Simulation summary

Within HSE06, Cu3Al5 (Cmm2, orthorhombic) is found to have a theoretical band gap of 0.00 eV.
Within HSE06, MoCr7 (I4/mmm) (remark: doubtful: a missing or small moment may come from starting with too little spin, or none) is found to have a ΔH_f of 0.96 eV/atom.
Within r2SCAN+D3(BJ)-ATM, YLuH4 (P4/mmm, tetragonal) (superlattice with 1/1 periodicity) is found to have a ΔH_f of -0.81 eV/atom.
Within PBEsol, RbKZnSn (P2_1/m, monoclinic) ((001) in-plane biaxial strain of +3.6%, no out-of-plane cell relaxation) is found to have a strain-induced change in total energy of 7.933 meV/atom and an avg. in-plane stress (+ = tension) of 0.894 GPa.